Calculated properties

ScPt3 (P63/mmc) was studied in r2SCAN, where its ρ$_{calc}$ equals 16.55 g/cm^3, its energy relative to the most stable decomposition products equals 35 meV per atom, its cohesive energy of the solid equals 6.35 eV per atom and its Fermi-level density of states equals 0.73 per eV per atom.